Calculated properties

The yttrium–vacancy complex (Y$_\text{Hf}$–V$_\text{O}$) in tetragonal hafnium orthosilicate (HfSiO$_{4}$) (I4$_{1}$/amd, no. 141) (charge 0, spin 1/2, about Cs symmetry, nucleus: O with 1 Si at 1.63 Å and 2 Hf at 2.11 to 2.31 Å, 3.29 Å from the atom with the most spin, mean of 2 alike) was studied in r2SCAN on HSE06 geometries (remark: this charge is never the stable one; in a test radical the isotropic part was over 25% off the all-electron value), where its ¹⁷O Fermi contact term equals -4.76 MHz and its axial component of the ¹⁷O hyperfine tensor, (A∥ − A$_{iso}$)/2 equals -1.94 MHz. Al on Ge's site next to Y on Ge's site in alpha-quartz GeO2 (P3121) (charge -1, spin 1/2, about C1 symmetry, nucleus: Al with 4 O at 1.72 to 1.81 Å, part of the defect, 1.81 Å from the atom with the most spin) was studied in HSE (remark: the isotropic part lacks core polarization), where its smallest-magnitude principal value of the ²⁷Al hyperfine tensor equals -25.7 MHz, its ²⁷Al principal hyperfine constant A$_{ii}$ (middle in magnitude) equals -29.4 MHz and its largest-magnitude principal value of the ²⁷Al hyperfine tensor equals -30.0 MHz. the vapor-phase abstraction reaction of Si(CH$_{3}$)$_{4}$ with oxygen atoms producing Si(CH$_{2}$)(CH$_{3}$)$_{3}$ and OH was studied in r2SCAN-D4//ωB97X-D3(BJ), where its enthalpy change from reactants to products at 298 K equals -29.1 kJ/mol. An O atom (neighbours Ga at 1.86 Å (which has 4 O), Ga at 1.89 Å (4 O), In at 2.17 Å (4 O); 2.4 Å from the defect) at an O vacancy (charge 0; the missing O was bonded to 2 In and 1 Ga; nearest metals In at 1.4 Å, In at 2.3 Å, Ga at 2.4 Å, In at 3.1 Å and Zn at 3.2 Å) in melt-quenched amorphous InGaZnO$_{4}$ (quench rate 3 K/ps) was studied in LAK with a full core hole on r2SCAN geometries (remark: such values missed their lab check; a learned potential made the glass), where its shift in the O K-edge absorption threshold with respect to the same atom without the defect equals -0.37 eV and its change in oxygen K-edge X-ray absorption centroid energy from that of the same atom without the defect equals 0.17 eV. Within r2SCAN on HSE06 geometries, the titanium–nitrogen complex (Ti$_\text{Hf}$–N$_\text{i}$) in monoclinic hafnium dioxide (charge +2, spin 1/2, about C1 symmetry, nucleus: O with 4 Hf at 2.08 to 2.26 Å, 2.46 Å from the atom with the most spin) (remark: in a test radical the isotropic part was over 25% off the all-electron value) is found to have a ¹⁷O Fermi contact term of -11.2 MHz and an axial component of the ¹⁷O hyperfine tensor, (A∥ − A$_{iso}$)/2 of -3.08 MHz. Within TASK on r2SCAN geometries, SiGe (F-43m) with Zn on 6.25% of the Ge sites (1.5×10²¹ cm⁻³) (ordered alloy, periodic array of neutral dopants, at the undoped r2SCAN lattice, no spin-orbit coupling) (remark: not checked against measurements) is found to have an E$_{V}$(doped) − E$_{V}$(undoped) with the host cores aligned of 0.421 eV, a Bloch character retained by the valence band edge of 86 %, a Zn contribution to the valence band maximum of 8.7 %, a CBM shift upon doping, with host-core alignment of 0.179 eV, a band-unfolding weight of the CBM state of 97 % and a Zn share of the CB edge of 2.1 %. Within r²SCAN, a Zn atom (bonded to 4 O; 3.02 Å from the defect) at an O vacancy holding two H (charge 0; as two H on metals; the missing O was bonded to 2 Ga and 1 Zn; nearest metals Ga at 1.8 Å, Ga at 1.9 Å, Zn at 2.5 Å, Ga at 2.6 Å and Zn at 3.2 Å) in amorphous indium gallium zinc oxide with an atomic ratio of In:Ga:Zn = 1:3:6 (remark: not checked against measurements; a learned potential made the glass; with the core hole its sign may differ) is found to have an initial-state Zn 1s core-level shift (CLS) from the mean Zn binding energy in the defect-free film of -0.29 eV and a Zn 1s binding energy shift without final-state effects, relative to the same atom in the absence of the defect of -0.06 eV. gaseous PtCp(OH) (name: (cyclopentadienyl)(hydroxo)platinum) was studied in G0W0@ωB97X-D3(BJ)//ωB97X-D3(BJ) (remark: not checked against measurements), where its binding energy of occupied level 7 counted down from the HOMO, degenerate levels counted once equals 12.2 eV, its binding energy of occupied level 8 counted down from the HOMO, degenerate levels counted once equals 13.6 eV, its binding energy of occupied level 9 counted down from the HOMO, degenerate levels counted once equals 14.0 eV, its binding energy of occupied level 10 counted down from the HOMO, degenerate levels counted once equals 14.1 eV, its binding energy of occupied level 11 counted down from the HOMO, degenerate levels counted once equals 15.0 eV and its binding energy of occupied level 12 counted down from the HOMO, degenerate levels counted once equals 16.0 eV.